DFT results

According to GGA-PBEsol, Zr$_2$SrBa$_3$O$_8$ (space group Amm2) has an excess enthalpy over a mechanical mixture of I4/mmm Sr$_2$ZrO$_4$ and I4/mmm Ba$_2$ZrO$_4$ of 6.136 meV per atom.